Computed values

Ba2BiMg4Sn3 (No. 115), neutral point defect V_Mg (site 2 of 3), 30-atom cell, μi = μi(pure element)
functional: MACE-MPA-0 (machine-learned potential)
formation enthalpy: 1.38 eV

Mo2NbO10V (No. 99), neutral point defect O_i, 28-atom cell, μi = μi(pure element)
functional: r²SCAN
formation enthalpy: -0.70 eV

AsB2Ta3 (No. 194), neutral point defect Ta_i, 36-atom cell, μi = μi(pure element)
functional: TM
remark: doubtful: it includes the strain energy of another functional's geometry
formation enthalpy: 6.59 eV

MgO4Zn3 (No. 9), neutral point defect V_Zn (site 2 of 3), 32-atom cell, μi = μi(pure element)
functional: r²SCAN
formation enthalpy: 6.25 eV

Al2InSb3 (No. 6), neutral point defect V_Al (site 3 of 4), 24-atom cell, μi = μi(pure element)
functional: PBEsol
remark: doubtful
formation enthalpy: 2.13 eV

AgCa3S8Y3 (No. 166), neutral point defect Ag_i, 30-atom cell, μi = μi(pure element)
functional: PBEsol
formation enthalpy: -0.23 eV

InMg9Sn2 (No. 123), neutral point defect H_i, 24-atom cell, μi = μi(pure element)
functional: PET-MAD-S 1.6 (machine-learned potential)
formation enthalpy: 0.25 eV

Ca3Mg2Au3 (P-31m), neutral Ca-on-Au antisite, 48-atom cell, from the pure elements
functional: HSE06
remark: doubtful: it includes the strain energy of another functional's geometry
formation enthalpy: 2.67 eV

AgMg3Pd12 (No. 123), neutral point defect V_Mg (site 1 of 2), 32-atom cell, μi = μi(pure element)
functional: r²SCAN
formation enthalpy: 3.17 eV

CaPt2SiZn (No. 129), neutral point defect V_Ca, 30-atom cell, μi = μi(pure element)
functional: HSE06
remark: doubtful: it includes the strain energy of another functional's geometry
formation enthalpy: 3.31 eV

CNTiV (No. 160), neutral point defect Vac_C (next to 6 V), 32-atom cell, μi = μi(pure element)
functional: vdW-DF3-opt1
remark: doubtful: it includes the strain energy of another functional's geometry
formation enthalpy: -0.08 eV

Zr4C2NO (R-3m), neutral N vacancy, 32-atom cell, from the pure elements
functional: LDA
remark: doubtful: it includes the strain energy of another functional's geometry
formation enthalpy: 3.61 eV

AuGe3Sr2 (No. 69), neutral point defect V_Au, 24-atom cell, μi = μi(pure element)
functional: PBEsol
formation enthalpy: 1.31 eV

Al2In3P3Sb2 (No. 8), neutral point defect V_P (next to 1 Al and 3 In), 30-atom cell, μi = μi(pure element)
functional: r²SCAN
formation enthalpy: 3.17 eV

CdPb2SnTe4 (No. 160), neutral point defect Pb_Te (next to 3 Pb and 3 Sn), 32-atom cell, μi = μi(pure element)
functional: LDA
remark: doubtful: it includes the strain energy of another functional's geometry
formation enthalpy: 1.66 eV

Mg14MnY (No. 187), neutral point defect Y_Mg (next to 10 Mg, 1 Mn and 1 Y), 32-atom cell, μi = μi(pure element)
functional: BEEF-vdW
remark: doubtful: it includes the strain energy of another functional's geometry
formation enthalpy: 0.04 eV

Hf3IrRu2 (No. 123), neutral point defect V_Ru, 24-atom cell, μi = μi(pure element)
functional: PBEsol
formation enthalpy: 2.04 eV

Pb2SnSrTe4 (No. 123), neutral point defect H_i, 32-atom cell, μi = μi(pure element)
functional: PBEsol
formation enthalpy: 1.06 eV

In7GaP4As4 (Pmm2), neutral In-on-P antisite (next to 1 Ga and 3 In), 32-atom cell, from the pure elements
functional: PBEsol
remark: doubtful
formation enthalpy: 2.03 eV

Mo3WZr2 (No. 166), neutral point defect W_Zr, 24-atom cell, μi = μi(pure element)
functional: PET-OMAD-S (machine-learned potential)
formation enthalpy: 1.55 eV

N4NbTiZr2 (No. 187), neutral point defect V_N (7-fold site), 72-atom cell, μi = μi(pure element)
functional: r²SCAN
formation enthalpy: 2.96 eV

CaO4Sb2 (No. 12), neutral point defect V_O (site 4 of 4), 28-atom cell, μi = μi(pure element)
functional: r²SCAN
remark: doubtful: it includes the strain energy of another functional's geometry
formation enthalpy: 4.03 eV

C3Nb5Zr2 (No. 166), neutral point defect V_Zr, 40-atom cell, μi = μi(pure element)
functional: PBEsol
formation enthalpy: 2.66 eV

CrMn4O8 (No. 12), neutral point defect V_Mn (site 1 of 3), 26-atom cell, μi = μi(pure element)
functional: PBEsol
remark: not the ground state
formation enthalpy: 1.56 eV

In8S3Se2Te3 (No. 8), neutral point defect V_Te (site 1 of 3), 48-atom cell, μi = μi(pure element)
functional: HSE06
remark: doubtful: it includes the strain energy of another functional's geometry
formation enthalpy: 0.24 eV

FeCoPt2 (Cm), neutral Pt-on-Co antisite, 36-atom cell, from the pure elements
functional: MACE-MPA-0 (machine-learned potential)
formation enthalpy: -0.03 eV

C4HgN4Se4Zn (No. 1), neutral point defect Se_i, 28-atom cell, μi = μi(pure element)
functional: r²SCAN
formation enthalpy: 1.10 eV

Ag3Al4Zn4 (No. 2), neutral point defect Zn_Al (next to 4 Ag, 3 Al and 5 Zn), 33-atom cell, μi = μi(pure element)
functional: HSE06
remark: doubtful: it includes the strain energy of another functional's geometry
formation enthalpy: -0.05 eV

CdHgTe2 (No. 152), neutral point defect Cu_i, 36-atom cell, μi = μi(pure element)
functional: rev-vdW-DF2
remark: doubtful: it includes the strain energy of another functional's geometry
formation enthalpy: 0.91 eV

FeIn2Y6 (No. 189), neutral point defect V_In, 27-atom cell, μi = μi(pure element)
functional: HSE06
remark: doubtful: it includes the strain energy of another functional's geometry
formation enthalpy: 3.00 eV

MnFeCo2 (I-4m2), neutral Mn vacancy, 32-atom cell, from the pure elements
functional: MACE-MPA-0 (machine-learned potential)
formation enthalpy: 1.83 eV

Al3B2GaP6 (No. 5), neutral point defect V_Al (site 1 of 3), 36-atom cell, μi = μi(pure element)
functional: r2SCAN+SOC
remark: doubtful: it includes the strain energy of another functional's geometry
formation enthalpy: 3.79 eV